Calculated properties

| formula | space group | system | functional | result |
|---|---|---|---|---|
| orthorhombic NiYSi2 | Amm2, No. 38 | - | vdW-DF3-opt1 | density of states N(E) averaged over approximately E_F ± 0.2 eV 0.514 states/eV per atom; mean Fermi velocity ⟨v_F⟩ 3.529 10⁵ m/s |
| hexagonal Zr2Se | P6_3/mmc, No. 194 | - | LDA | density of states N(E) averaged over approximately E_F ± 0.2 eV 0.517 states/eV per atom |
| hexagonal Sc2GeO | P6_3/mmc, No. 194 | - | HSE06 | density of states N(E) averaged over approximately E_F ± 0.2 eV 0.370 states/eV per atom; Hill shear modulus 81.70 GPa; E_VRH 202.1 GPa; C11 215.3 GPa; C12 62.75 GPa; C13 88.55 GPa |
| AuPd3 | I4/mmm | on the lattice of AuCu3 | r2SCAN+D3(BJ) | density of states N(E) averaged over approximately E_F ± 0.2 eV 1.169 states/eV per atom; mean Fermi velocity ⟨v_F⟩ 3.259 10⁵ m/s |
| tetragonal VGeAs | I4mm, No. 107 | - | r2SCAN | density of states N(E) averaged over approximately E_F ± 0.2 eV 0.510 states/eV per atom; mean Fermi velocity ⟨v_F⟩ 3.314 10⁵ m/s |
| orthorhombic ordered Mg0.6Zn0.2Cd0.2 | Imm2, No. 44 | at p = 1.5 GPa | PBEsol | density of states N(E) averaged over approximately E_F ± 0.2 eV 0.299 states/eV per atom |
| cubic MgCa | Pm-3m, No. 221 | - | r2SCAN | density of states N(E) averaged over approximately E_F ± 0.2 eV 0.815 states/eV per atom; mean Fermi velocity ⟨v_F⟩ 6.328 10⁵ m/s; unscreened plasma energy averaged over polarisation directions 6.049 eV; mean ρ_0 × λ over crystal directions 10.63 10⁻¹⁶ Ω m² |
| D022 Ni3V | - | - | LAK | density of states N(E) averaged over approximately E_F ± 0.2 eV 0.590 states/eV per atom; mean Fermi velocity ⟨v_F⟩ 2.973 10⁵ m/s |